An Al atom (in C2H5Al; bonded to C, and to 2 N and Ga of the surface) of reacted AlEt3 (split into C2H5Al (on Ga and N) and 2 × C2H5 (on Ga)) on bare GaN(10-10) (coverage 1.01 per nm²) was studied in r2SCAN+rVV10 (remark: other products may be lower), where its d_Al-C equals 1.95 Å, its Al–N bond length to the surface equals 1.88 Å, its Al–Ga bond length to the surface equals 2.45 Å and its Δz above the uppermost heavy atom of the adsorbate-free surface equals 1.3 Å. Within r2SCAN, a silicon dangling bond (three carbon neighbors) with added chlorine near the interface between Al2O3 and the (0001) face of 4H-SiC (in the 4H-SiC, 0.9 Å away from interface 1 with Al2O3, Si face (0001)) (remark: one site in one model; shallow levels aren't counted; a lower structure may be missing) is found to have an energetically favored charge state across the whole 4H-SiC bandgap of 0.00 e.